First-principles data

| Formula | Case | Functional | Remark | Segregation energy relative to a substitutional site in bulk RhAl (negative = favorable segregation) [eV] |
|---|---|---|---|---|
| Mo substituting for Al at the Σ5 (310)[001] symmetric tilt grain boundary in CsCl-type RhAl | substituting for Al 1.3 Å from the boundary plane, one solute atom per 0.84 nm² | r2SCAN | not checked against measurements | -0.60 |